DFT results

1. pristine TiN(100), tricarbonyl(trimethylenemethane)ruthenium adsorbed on a full inhibitor layer of aniline (bound by aniline → C6H6N* + ½ H2; 4.5 per nm²), less one molecule per cell,, lateral cell area: 1.78 nm²: transition-state theory on optB88-vdW//r²SCAN+rVV10 (remark: not checked against measurements; with estimated vibrations) log10[k_des,mol (s⁻¹)] at 150 °C 12.4
2. methylated a-SiO2 representing SiOCH, with surface densities of 2.8 nm⁻² for Si-CH3 and 1.4 nm⁻² for OH, pentakis(dimethylamido)tantalum adsorbed on a full inhibitor layer of (dimethylamino)trimethylsilane (bound by SiMe3(NMe2) + H* → SiC3H9* + C2H7N; 0.7 per nm²), lateral cell area: 1.45 nm²: transition-state theory on r²SCAN+rVV10 (remark: not checked against measurements; one patch of a glass that a learned potential made; the slab may have a lower form; with estimated vibrations) log10[k_des,mol (s⁻¹)] at 150 °C 11.5